Simulation summary

crystal; symmetry; method; result
TiSi4C5; I-4m2; GFN1-xTB (tight binding); B_0 188 GPa
Pb5S4Se; I4/mmm; DFT-LDA; volume 25.6 Å³/atom